Computed values

Ag2PoAt (space group P-1, #2) by r²SCAN+rVV10 -> plasma frequency 1.03 eV, root mean square (RMS) electron velocity on the Fermi surface 4.65 ×10⁵ m/s, resistivity–mean free path product (ρλ) 234 ×10⁻¹⁶ Ω m², minimum plasma frequency 0.70 eV, Drude plasma energy (maximum over directions) 1.27 eV, ρλ along the most favorable axis 161 ×10⁻¹⁶ Ω m²